{"compound": "CaSb2SnO6", "space_group": "R3, no. 146", "method": "MACE-MPA-0 (machine-learned potential)", "cell volume per atom [Å³/atom]": 17}
{"compound": "Al2CaC2", "space_group": "P-3m1, no. 164", "system": "-3.6% biaxial strain in the (0001) plane, other dimensions held", "method": "MACE-MPA-0 (machine-learned potential)", "strain-induced change in total energy [meV/atom]": 41.44, "average in-plane stress (tensile positive) [GPa]": -15.51}
{"compound": "CuCl3", "space_group": "C2/m", "method": "PBE0", "remark": "not the ground state", "computed band-gap energy [eV]": 2.0}
{"compound": "BaV2PdO8", "space_group": "P-3", "system": "-1% biaxial strain in the (11-20) plane", "method": "r²SCAN", "lattice parameter c [Å]": 7.341, "D_calc [g/cm^3]": 4.687, "average nearest-neighbour interatomic distance [Å]": 1.823, "shortest V nearest-neighbour distance [Å]": 1.653, "distance from V to its farthest first-shell neighbor [Å]": 1.734, "out-of-plane strain normal to (11-20) [%]": 0.619}
{"compound": "CaSrNBr", "space_group": "R-3m, no. 166", "method": "GGA-PBEsol", "computed minimum direct band gap [eV]": 2.059}
{"compound": "CaRhP", "space_group": "P63/mmc", "method": "r²SCAN", "c-axis resistivity scaling figure of merit (ρ_0λ) [10⁻¹⁶ Ω m²]": 34.52}
{"compound": "SnTi2ZrS8", "space_group": "P2/m, no. 10", "system": "+1.5% biaxial strain in the (001) plane, other dimensions held", "method": "rVV10", "remark": "without LO-TO splitting", "highest Γ-point phonon frequency [1/cm]": 339}
{"compound": "AgCuBr2Cl2", "space_group": "C2, no. 5", "method": "r2SCAN+D3(BJ)", "remark": "not the ground state; doubtful", "isotropic aggregate V_S [km s⁻¹]": 1.365, "Debye temperature (elastic) [K]": 155.5}
{"compound": "ZrCaP2", "space_group": "R-3m, no. 166", "method": "r²SCAN", "c-axis resistivity scaling figure of merit (ρ_0λ) [10⁻¹⁶ Ω m²]": 82.73}
{"compound": "CoN", "space_group": "F-43m", "system": "at 6 GPa", "method": "WC", "average DOS within approximately ±0.2 eV of the Fermi level [states/eV per atom]": 0.704, "mean carrier speed at the Fermi energy [10⁵ m/s]": 5.051}
{"compound": "HgCdSeTe", "space_group": "Pm, no. 6", "system": "-1.6% uniaxial strain along [001]", "method": "MACE-MPA-0 (machine-learned potential)", "strain-induced change in total energy [meV/atom]": 1.019, "uniaxial tensile stress (negative in compression) [GPa]": -0.606}
{"compound": "Mn2ZrO6", "space_group": "P-31m, no. 162", "system": "at 10 GPa", "method": "GGA-PBEsol", "remark": "not the ground state", "lowest zone-center optical phonon frequency (negative if imaginary) [1/cm]": 199.0}